DFT results

With GGA-PBEsol, we obtain for Mg2STe3Zn2 (Pm, No. 6) (+1.6% equibiaxial strain in (001), other strain components zero) a hole eff. mass (directional harmonic avg.) of 0.288 m₀, a strain energy per atom of 4.030 meV per atom and an average of the two in-plane principal stresses (tension taken as positive) of 1.478 GPa.
With PBE+D3(BJ), we obtain for Mo2S5Te3W2 (Cm, No. 8) (under biaxial strain of -1.5% in the (010) plane) a hole eff. mass (directional harmonic avg.) of 1.215 m₀, a strain energy per atom of 4.062 meV per atom and an average of the two in-plane principal stresses (tension taken as positive) of -2.020 GPa.